{"compound": "a-InGaZnO4 (low density, 4.75 g/cc)", "system": "Zn atom (bonded to 4 O; 2.47 Å from the defect) at an O vacancy holding two H (charge +2; as one H on metal and a hydroxyl; the missing O was bonded to 2 In and 1 Ga; nearest metals Ga at 1.7 Å, In at 2.0 Å, In at 2.3 Å, In at 3.6 Å and Zn at 4.6 Å)", "method": "HSE06 on r²SCAN geometries", "remark": "such values missed their lab check; a learned potential made the glass", "⁶⁷Zn quadrupole coupling C_Q (eQV_zz/h) [MHz]": 29.6}